Computed values

Crystal & Case & Theory & Remark & log10 k (k in s⁻¹, reaction from the adsorbed state, 25 °C) & log10 k (k in s⁻¹, reaction from the adsorbed state, 250 °C) & log10 k (k in s⁻¹, reaction from the adsorbed state, 600 °C) \\
\hline
a-SiO$_{2}$ (1.4 free OH nm⁻²) & etch step (*O)3Si(OH) + HF(g) + NH3(g) → (*O)3SiF + H2O(g) + NH3(g) (HF replacing OH, with NH3 as the proton's relay), Si site with initial Si-O bond lengths of 1.62, 1.63, 1.65 and 1.66 Å, cleavage of the 1.62 Å bond, 1.45 nm² surface cell & transition-state theory on HSE06-D3(BJ)//r2SCAN+rVV10 with a ωB97M-V cluster correction & r2SCAN+rVV10 missed its lab check on barriers; a lower path may exist; one patch of a glass that a learned potential made; one site of one small amorphous model; the products lie above the transition state; the surface is metastable, as it has a lower form & 2.0 & 7.0 & 9.7 \\